{"compound": "orthorhombic rubidium tin oxide (Rb2Sn3O7)", "space_group": "Pnma, orthorhombic", "method": "r2SCAN+rVV10", "total magnetic moment per atom [μB/atom]": 0.00}
{"compound": "tetragonal barium nickel vanadium oxide (Ba24NiV7O40)", "space_group": "I-4m2, tetragonal", "method": "r2SCAN+U", "remark": "the magnetic order is undecided", "total magnetic moment per atom [μB/atom]": 0.04}
{"compound": "hexagonal InGdO3", "method": "r2SCAN+rVV10", "remark": "the magnetic order is undecided", "total magnetic moment per atom [μB/atom]": 0.47}
{"compound": "YZnPO", "space_group": "P4/nmm", "method": "r2SCAN+rVV10", "total magnetic moment per atom [μB/atom]": 0.00}
{"compound": "orthorhombic Hf8Cr8Ag7NaS32", "space_group": "Fmm2, orthorhombic", "method": "r2SCAN", "total magnetic moment per atom [μB/atom]": 0.00}
{"compound": "tetragonal silver zinc gallium selenide (AgZnGaSe3)", "space_group": "I-42d, tetragonal", "method": "HSE06+D3", "total magnetic moment per atom [μB/atom]": 0.00}
{"compound": "monoclinic BeCa7Ge16O40", "space_group": "Cm, monoclinic", "method": "r2SCANh", "total magnetic moment per atom [μB/atom]": 0.00}
{"compound": "hexagonal intermetallic RaPt5", "space_group": "P6/mmm, hexagonal", "method": "r2SCAN", "total magnetic moment per atom [μB/atom]": 0.00}